amorphous InGaZnO4 of low density (4.75 g/cm³), O atom (bonded to 1 In, 1 Ga and 1 Zn; 2.61 Å from the defect) at an O vacancy holding one H (charge -1; as H on metal; the missing O was bonded to 2 In and 1 Ga; nearest metals Ga at 1.9 Å, In at 2.0 Å, In at 2.2 Å, Zn at 3.3 Å and Zn at 3.4 Å) by HSE06 on r²SCAN geometries (remark: such values missed their lab check; a learned potential made the glass; the structure isn't a minimum in HSE06; metals trap two of the electrons, and in HSE06 such forms are almost never as stable as charge +1) → quadrupole coupling C_Q of ¹⁷O 5.27 MHz